La2Pd2Pt (Immm) / r²SCAN / modulus of elasticity in shear: 23.3 GPa / Young's modulus (Y): 64.4 GPa / lateral contraction ratio ν: 0.38 / crystal density: 9.91 g cm⁻³ / bulk modulus B: 89.2 GPa / AU: 1.4
BaSnBi (Cmcm) / r²SCAN+rVV10 / Vzz at the Ba nucleus: -0.42 ×10²¹ V/m² / barium electric field gradient (EFG) asymmetry parameter: 0.58 / magnitude of CQ(Ba): 2.39 MHz / Ba NQR frequency ν_NQR (highest line): 1.26 MHz / Vzz at the Sn nucleus: -22.9 ×10²¹ V/m² / tin electric field gradient (EFG) asymmetry parameter: 0.18
Sc2IrSi (Amm2) / r²SCAN / DOS at EF: 0.60 per eV per atom
tungsten bronze K2LaNb5O15 / r²SCAN / K/G: 1.85 / vl: 7.68 km/s / transverse sound velocity: 4.31 km/s / average elastic wave velocity vm: 4.79 km/s / θD: 598 K / κ_min: 1.6 W m⁻¹ K⁻¹
Sc2Mg2Pt3 (R-3m) / r²SCAN / nearest-neighbour bond length d(Mg–Pt): 2.67 Å / nearest-neighbour bond length d(Sc–Pt): 2.71 Å
Ni15Ti4O24 (P-3m1) / HSE06 / computed Eg^dir: 2.86 eV
Rb2YInCl6 (P21/c) / r²SCAN+rVV10 / Vzz at the Rb nucleus: -1.81 ×10²¹ V/m² / rubidium electric field gradient (EFG) asymmetry parameter: 0.67 / magnitude of CQ(Rb): 5.84 MHz / Rb NQR frequency ν_NQR (highest line): 3.13 MHz / Vzz at the Y nucleus: -0.78 ×10²¹ V/m² / yttrium electric field gradient (EFG) asymmetry parameter: 0.97
Y3Cu3Ga8 (Immm) / r²SCAN / nearest-neighbour bond length d(Cu–Ga): 2.51 Å / nearest-neighbour bond length d(Y–Ga): 3.00 Å
TlH2I (Pmmn) / r²SCAN+rVV10 shifted to the HSE06 gap / E_onset (direct absorption, α = 1/μm): 3.61 eV / computed energy difference ΔE (absorption onset minus band gap): 0.05 eV / E_onset (direct absorption, α = 10/μm): 3.85 eV / coefficient of direct absorption for 589 nm light: 0.00 per μm / ideal PCE at 0.5 μm absorber thickness (direct transitions only): 0.8 %
Ga2Al (C2/m) / r²SCAN / volume-normalised absorption cross-section of a small spherical particle in water over 400–700 nm: 3.3 μm²/μm³ / volume-normalised absorption cross-section of a small spherical particle in water over 700–1350 nm: 1.1 μm²/μm³
Ba4GaTaO8 (Cmmm) / r²SCAN / electron band mass: 0.69 m_e
FrSr2AtO6 (R3) / r²SCAN / conduction-band density-of-states effective mass: 0.88 m_e / 300 K effective density of conduction-band states NC: 2.1e+19 cm⁻³ / energy separation to the next conduction band: 3.82 eV / hole mass: 15 m_e / hole DOS mass mdh: 14 m_e / Nv at 300 K: 1.4e+21 cm⁻³
Ti2MnFePt2Ga2 (P-4m2) / r²SCAN / magnitude of CQ(Ga): 5.10 MHz / Ga NQR frequency ν_NQR (highest line): 2.57 MHz
Mg6Au5 (Immm) / r²SCAN / average Bader volume of Mg: 6.3 Å³ / average Bader volume of Au: 33.4 Å³
FrNaAg2Po2 (P-3m1) / r²SCAN+rVV10 / average Bader volume of Fr: 46.1 Å³ / average Bader volume of Na: 9.4 Å³ / average Bader volume of Ag: 26.2 Å³ / average Bader volume of Po: 44.5 Å³
Ca2Au3Ga2 (Cmcm) / r²SCAN / ε2^inter(0.5 eV): 86 / ε2^inter(0.75 eV): 57 / ε2^inter(1 eV): 37 / ε2^inter(1.25 eV): 25 / ε2^inter(1.5 eV): 20 / ε2^inter(2 eV): 12